{"compound": "Zr2FeSi2 (100) surface", "space_group": "P4/mbm", "system": "6.1 Å thin film", "method": "r2SCAN meta-GGA", "work function φ [eV]": 3.54}
{"compound": "WCo5Al4", "space_group": "P4/mmm", "system": "(101) surface, 10.9 Å film", "method": "SG4", "work function φ [eV]": 3.93}
{"compound": "AuAgIn4 (101) surface", "space_group": "P4/mmm", "system": "15.1 Å thin film", "method": "r2SCAN meta-GGA", "work function φ [eV]": 4.10}
{"compound": "Au2Ag8In (001) surface", "space_group": "C2/m", "system": "6.2 Å thin film", "method": "DFT (PBEsol)", "work function φ [eV]": 4.53}
{"compound": "ordered Mg0.8Zn0.2In (110) surface", "space_group": "P4/mmm", "system": "6.7 Å thin film", "method": "HSE06 hybrid DFT", "work function φ [eV]": 3.93}
{"compound": "Fe3Al (10-10) surface", "space_group": "P6_3/mmc", "system": "8.8 Å thin film", "method": "DFT-LDA", "work function φ [eV]": 4.52}
{"compound": "La6ZnBi2 (10-10) surface", "space_group": "P-62m", "system": "22.4 Å thin film", "method": "HISS", "work function φ [eV]": 2.74}
{"compound": "Ru6Al5P (001) surface", "space_group": "Immm", "system": "6.3 Å thin film", "method": "DFT (PBEsol)", "work function φ [eV]": 4.81}
{"compound": "CuAl8 (110) surface", "space_group": "I4/mmm", "system": "11.9 Å thin film", "method": "HSE06 hybrid DFT", "work function φ [eV]": 4.48}
{"compound": "Ti4SnPN2 (11-20) surface", "space_group": "P-6m2", "system": "7.8 Å thin film", "method": "r2SCAN meta-GGA", "work function φ [eV]": 3.66}
{"compound": "La6RuSn2 (10-10) surface", "space_group": "P-62m", "system": "21.8 Å thin film", "method": "r²SCAN+SOC", "work function φ [eV]": 2.43}
{"compound": "Pd5Zn4Al (110) surface", "space_group": "P4/mmm", "system": "8.8 Å thin film", "method": "HSE06 hybrid DFT", "work function φ [eV]": 4.66}
{"compound": "φ-AgIn2 (100) surface", "space_group": "I4/mcm", "system": "13.6 Å thin film", "method": "DFT (PBEsol)", "work function φ [eV]": 4.07}
{"compound": "Ta4Ru", "space_group": "I4/m", "system": "(100) surface, 10.8 Å film", "method": "DFT (PBEsol)", "work function φ [eV]": 3.91}
{"compound": "LiTaRuSi (110) surface", "space_group": "F-43m", "system": "19.1 Å thin film", "method": "vdW-DF-cx", "work function φ [eV]": 3.43}
{"compound": "ordered W0.8Mo0.2 (100) surface", "space_group": "I4/m", "system": "7.0 Å thin film", "method": "r2SCAN meta-GGA", "work function φ [eV]": 4.26}
{"compound": "TiRu6Si5 (010) surface", "space_group": "Cmmm", "system": "18.7 Å thin film", "method": "HSE06 hybrid DFT", "work function φ [eV]": 4.92}
{"compound": "MoAlSb", "system": "(100) film, about 9 Å thick", "method": "r2SCAN meta-GGA", "work function φ [eV]": 4.43}
{"compound": "Sn4Bi2P", "space_group": "R-3m", "system": "(10-11) surface, 3.7 Å film", "method": "vdW-DF-cx", "work function φ [eV]": 4.04}
{"compound": "Sc3AsTe", "space_group": "P21/m", "system": "(010) surface, 5.9 Å film", "method": "r2SCAN meta-GGA", "work function φ [eV]": 3.34}
{"compound": "SrAgCu2Sb2 (10-10) surface", "space_group": "P-3m1", "system": "15.2 Å thin film", "method": "r²SCAN+SOC", "work function φ [eV]": 4.44}
{"compound": "CsK2Au2 (100) surface", "space_group": "Cmc2_1", "system": "10.3 Å thin film", "method": "DFT (PBEsol)", "work function φ [eV]": 2.11}
{"compound": "Zr3Fe (110) surface", "space_group": "P4/mmm", "system": "6.8 Å thin film", "method": "HSE06 hybrid DFT", "remark": "doubtful", "work function φ [eV]": 3.90}
{"compound": "Cr2GaC", "space_group": "R-3m", "system": "(11-20) surface, 8.5 Å film", "method": "WC", "work function φ [eV]": 3.91}